Simulation summary

According to r²SCAN, Ba3SrIr8Cu2Sb6 (space group Fmm2) has a mean separation ⟨d⟩ between barium and its 16 closest neighbors of 3.481 Å.